According to HSE06, a (110) film of GaGe₂Bi (~8 Å thick, outermost Bi replaced by Sn) has a theoretical bandgap of 0.00 eV.